First-principles data

Cd5HgSTe5 (Pmm2) | PET-OMat-S (machine-learned potential) | formation enthalpy -0.42 eV per atom
ordered Zn0.8Hg0.2S0.4Te0.6 (Cm) | HSE06 hybrid DFT | formation enthalpy -0.60 eV per atom
TaWRhNi5 (Amm2) | vdW-DF-cx (remark: doubtful: it includes the strain energy of another functional's geometry) | formation enthalpy -0.25 eV per atom
NbCo3Te4 (P-43m) | r2SCAN meta-GGA | formation enthalpy -0.01 eV per atom
ordered Cs0.25Rb0.25K0.5CaP (I4mm) | r2SCAN meta-GGA | formation enthalpy -0.96 eV per atom
SrMgZn2In2 (P-3m1) | DFT (PBEsol) | formation enthalpy -0.24 eV per atom
Cu3NbO4 (I-42m) | MS1 | formation enthalpy -1.22 eV per atom
AmBi (R-3m) | r2SCAN meta-GGA | formation enthalpy -0.79 eV per atom
Sr4Zn (I4/mmm) | r2SCAN meta-GGA | formation enthalpy -0.07 eV per atom
Hf2CSe MAX phase | rev-vdW-DF2 (remark: doubtful: it includes the strain energy of another functional's geometry) | formation enthalpy -1.26 eV per atom
Y4Sb3Se (Pmm2) | PET-OMAD-S (machine-learned potential) | formation enthalpy -1.29 eV per atom
Y2Ni2Ga3 (C2/m) | rVV10 (remark: doubtful: it includes the strain energy of another functional's geometry) | formation enthalpy -0.56 eV per atom
Gd2Ni8AlGe (Immm) | PET-OMat-S (machine-learned potential) | formation enthalpy -0.48 eV per atom
Ag2AuGaF6 (C2/m) | DFT-LDA | formation enthalpy -1.83 eV per atom
Ti3Pt4 (I4/mmm) | HSE06 hybrid DFT | formation enthalpy -0.97 eV per atom
Pd4In3Sn3 (P2/c) | N12 (remark: doubtful: it includes the strain energy of another functional's geometry) | formation enthalpy -0.46 eV per atom